Q: What does HSE06 give for a neutral vacant silicon site (VSi) (site 4 of 6) in SnSi3C in Cm (30-atom cell) (remark: doubtful: the cells may differ in a second way, such as a distortion that only some of them made, so their differences needn't come from the stated change)?
A: The electronic DOS in a window of about ±0.4 eV centered on the Fermi energy is 0.095 states/eV per atom.

Q: What does LDA give for substitutional silicon on the carbon site (SiC) in gamma-molybdenum monocarbide in P-6m2 (1 in 18)?
A: The electronic DOS in a window of about ±0.4 eV centered on the Fermi energy is 0.262 states/eV per atom.

Task: estimate the PET-OMAD-S (machine-learned potential) result for a neutral Zr vacancy (site 3 of 4) in Hf3Zr4TiN8 in Cm (48-atom cell, from the pure elements).
Answer: formation energy E_f 3.29 eV

Task: estimate the GAM result for Nb2Ru2CN in Imma.
Answer: E_f -0.09 eV atom⁻¹

Task: estimate the r²SCAN result for a neutral vacant hydrogen site (VH) in rock salt sodium hydride (54-atom cell).
Answer: avg. 1NN radial relaxation around the defect (+ outward, − inward) 0.055 Å and greatest distance moved by any host atom 0.055 Å

Task: estimate the HSE06+D3(BJ) result for substitutional beryllium on the gallium site (BeGa) in beta-gallium monotelluride (1 in 16).
Answer: substitution energy E_sub 0.87 eV

Q: What does GGA-PBEsol give for the (11-20) surface plane of RbTlZn2Sb2 in P-3m1 (6.8 Å film)?
A: The theoretical min. direct gap is 0.303 eV.

Task: estimate the r²SCAN result for a neutral vacant sulfur site (VS) in a sheet of ordered NiSe1.5S0.5 (36-atom cell) (remark: doubtful).
Answer: E_vac − E_F 5.40 eV

Task: estimate the HSE06 result for substitutional mercury on the gallium site (HgGa) in ordered In0.5Ga0.5S in I4/mcm (1 in 8).
Answer: electronic DOS in a window of about ±0.4 eV centered on the Fermi energy 0.170 states/eV per atom

Task: estimate the HSE06 result for the (100) surface plane of Sc2Pt5Zn in Pbam (13.9 Å film) (remark: doubtful: it includes the strain energy of another functional's geometry).
Answer: surface energy σ 2.08 J m⁻²

Q: What does HSE06 give for the (100) surface plane of SrTcO3 in C2/m (18.2 Å film)?
A: The ionization potential (IP) is 4.15 eV.

Task: estimate the HSE06 result for the (11-20) surface plane of Ni3Au2CuSn6 in P-31m (3.5 Å film) (remark: doubtful: it includes the strain energy of another functional's geometry).
Answer: surface energy σ 0.85 J m⁻²

Q: What does DD-PBE0 give for substitutional beryllium on the platinum site (BePt) in half-Heusler TiPtGe (1 in 8)?
A: The theoretical largest gap near E_F is 0.596 eV, the theoretical highest occupied to lowest unoccupied eigenvalue gap is 0.066 eV, the net spin magnetic moment per cell is 2 μ_B and the max. atomic spin moment m_s is 0.266 μ_B.

Task: estimate the r²SCAN result for a neutral N interstitial in Hf2ZrCr2N5 in R-3m (40-atom cell).
Answer: greatest distance moved by any host atom 0.649 Å

Task: estimate the HSE06+D3 result for a sheet of InGa3Se3S in Pm (2 layers).
Answer: theoretical min. direct gap 2.448 eV and hole conductivity effective mass (directional harmonic mean) 3.740 m_0

Task: estimate the r²SCAN-L result for a neutral platinum-on-antimony antisite defect (PtSb) in SrPt5Sb in P-1 (42-atom cell).
Answer: electronic DOS in a window of about ±0.4 eV centered on the Fermi energy 0.741 states/eV per atom

Q: What does GGA-PBEsol give for Li substituting for Fe in FeSi2 in P4/mmm (1 in 8)?
A: The electronic DOS in a window of about ±0.4 eV centered on the Fermi energy is 0.358 states/eV per atom.

Q: What does HSE12s give for the (100) surface plane of Cs2MoOCl5 in I4mm (14.3 Å film)?
A: The ionization potential (IP) is 7.14 eV.

Q: What does HSE06 give for a neutral vacant niobium site (VNb) in K2NbSnO6 in Fm-3m (40-atom cell)?
A: The electronic DOS in a window of about ±0.4 eV centered on the Fermi energy is 0.605 states/eV per atom.

Q: What does LDA give for Ti2C (dititanium carbide) in Fd-3m?
A: The electronic DOS in a window of about ±0.4 eV centered on the Fermi energy is 0.537 states/eV per atom.

Task: estimate the BEEF-vdW result for substitutional selenium on the sulfur site (SeS) (next to 1 Ag, 1 Ga and 2 Zn) in AgZnGaS3 in Cm (1 in 18) (remark: doubtful: it includes the strain energy of another functional's geometry).
Answer: substitution energy E_sub 0.35 eV

Q: What does GGA-PBEsol give for a neutral vacant zirconium site (VZr) (site 3 of 3) in Zr5C4N in C2/m (30-atom cell) (remark: doubtful: it relaxed to a cell whose proportions differ from the given one's by over 8%)?
A: The electronic DOS in a window of about ±0.4 eV centered on the Fermi energy is 0.299 states/eV per atom.

Task: estimate the GFN1-xTB (tight binding) result for GaAl3As3Bi in R3m.
Answer: Voigt–Reuss–Hill shear modulus 18.06 GPa, Hill-averaged Young's modulus 48.27 GPa, c11 77.92 GPa, c12 40.61 GPa, c13 33.82 GPa and c33 71.62 GPa

Task: estimate the r²SCAN result for the (0001) surface plane of Mg3Zr4 in P6_3/m (5.0 Å film).
Answer: theoretical electronic band gap 0.00 eV